- monoclinic WMn₃Co₄P₄ in Pm, +1.5% biaxial strain in the (100) plane: GGA-PBE largest Co–ligand distance in the first coordination shell 2.752 angstrom, εzz (z normal to the (100) plane) -1.339 %
- monoclinic Co₃Sn₃Si in Cm, -1% biaxial strain in the (001) plane: r²SCAN largest Co–ligand distance in the first coordination shell 3.057 angstrom, εzz (z normal to the (001) plane) 1.425 %